Calculated properties

rev-vdW-DF2 predicts that SiCH₃ adsorbed on CsCl-type RuSi(110) with Ru/Si termination has a d_min(Si–Ru), adsorbate Si to surface Ru of 2.32 angstrom, a nearest-neighbor distance from adsorbate Si to surface Si of 2.62 angstrom, an adsorbate C–H bond length of 1.10 angstrom and an adsorbate C–Si bond length of 1.87 angstrom.
ωB97M-V/SMD//B3LYP-D4 gives Si–N bond cleavage by aqueous NH₂O⁻ in the silicon nitride cluster model Si(NHSiH₃)₂F-NHSiH₃ (with 3 extra explicit water molecules and 1 M etchant, via an associative route) (remark: this method missed its lab check; ωB97M-V's Si-N barriers are far below those from measured etch rates) a gas-phase electronic contribution to ΔG‡ at 25 °C of 102.4 kJ/mol, a solvation contribution to the Gibbs free energy of activation (implicit solvent, 25 °C) of -28.5 kJ/mol, a vibrational zero-point term in the activation Gibbs energy at T = 25 °C of -8.7 kJ/mol, a thermal enthalpy term ΔH‡_therm of the Gibbs energy of activation at 25 °C of 0.7 kJ/mol and a −TΔ‡S (25 °C) of -6.2 kJ/mol.
r2SCAN+rVV10 gives tricarbonyl(trimethylenemethane)ruthenium adsorbed on a full inhibitor layer of ethanol (bound by EtOH + OH* → C2H5O* + H2O; 5.9 per nm²), less one molecule per cell, on amorphous HfO2 with 6.7 OH per nm² (1.19 nm² cell) (remark: not checked against measurements; one patch of a glass that a learned potential made) a molecular E_ads, negative for exothermic adsorption of -0.67 eV.
rev-vdW-DF2 gives SiClN(CH3)2 adsorbed on Si-terminated tetragonal WSi2(112) a net QTAIM charge on the adsorbate of -0.34 e, an adsorption-induced work function change at a coverage of one adsorbate per 1.24 nm² of -0.67 eV and a highest harmonic vibrational frequency of the adsorbate of 3031 cm⁻¹.
r2SCAN meta-GGA predicts that an O atom (neighbours Ga at 1.83 Å (which has 4 O), Ga at 1.90 Å (4 O), Ga at 2.06 Å (5 O); 2.39 Å from the defect) at an O vacancy holding one H (charge +1; as H on metal; the missing O was bonded to 4 Ga; nearest metals Ga at 1.8 Å, Ga at 2.1 Å, Ga at 2.2 Å, Ga at 2.3 Å and Ga at 3.4 Å) in amorphous Ga₂O₃ (a-Ga₂O₃) (remark: such values missed their lab check; a learned potential made the glass) has a ¹⁷O quadrupolar coupling constant C_Q of 6.53 MHz and an electric-field-gradient (EFG) asymmetry η of 0.26.
HSE06-D3(BJ)//r2SCAN+rVV10 gives the reaction Ca* + Al(CH3)3(g) → [1 Al in Ca's place, with 1 CH3 adsorbed]* + Ca(CH3)2(g) at a top Ca atom (originally bonded to 5 O) on clean CaO(100) surface (lateral cell area of 1.37 nm²) (remark: not checked against measurements) a conversion energy ΔE_conv of 2.69 eV.
HSE06-D3(BJ)//r2SCAN+rVV10 predicts that an inhibitor layer of butanethiol (bound by BuSH + OH* → C4H9S* + H2O) on amorphous WO3 with 4.1 OH per nm² (a model of tungsten's native oxide) (1.46 nm² cell) (remark: r2SCAN+rVV10 missed its lab check on layers' densities and losses; one patch of a glass that a learned potential made; this layer may not form) has a reaction energy per added molecule from 0 to 0.7 per nm² of -0.34 eV, a reaction energy per added molecule from 0.7 to 1.4 per nm² of -0.20 eV, a reaction energy per added molecule from 1.4 to 2 per nm² of 0.16 eV, a reaction energy per added molecule from 2 to 2.7 per nm² of 0.14 eV and a reaction energy per added molecule from 2.7 to 3.4 per nm² of 0.27 eV.
r2SCAN on HSE06 geometries predicts that C on N's site next to P on Si's site in beta-Si3N4 in P63/m (charge +1, spin 1/2, on the N site with 3 Si at a mean 1.73 Å, about Cs symmetry, nucleus: Si with 3 N at 1.72 to 1.73 Å and 1 C at 1.84 Å, 1.84 Å from the atom with the most spin, mean of 2 alike) has a ∫(ρ↑ − ρ↓) dV over the atom's Voronoi cell of 0.006 electrons.